Computed values

PET-OMat-S (machine-learned potential) run on Al2SSeTe [P1], P1 order with 52% unlike pairs finished: energy relative to the Cm order = -11.17 meV/atom
AM05 run on Na2BaSrB2O6 [C2/m], C2/m order with 60% unlike pairs (remark: doubtful: it includes the strain energy of another functional's geometry) finished: energy relative to the Cm order = -1.672 meV/atom
AM05 run on Cu₂CdSnSe₃Te [Ama2, orthorhombic] (remark: doubtful: it includes the strain energy of another functional's geometry) finished: energy relative to the Cm order = 4.818 meV/atom
HSE06 run on BaNa₂GeSSe₃ [Cmm2, orthorhombic] finished: energy relative to the Cm order = 1.415 meV/atom